{"compound": "NiCoSi2", "space_group": "P2_1", "method": "r²SCAN", "average distance from the Ni site to its 13 nearest neighbors [Å]": 2.529}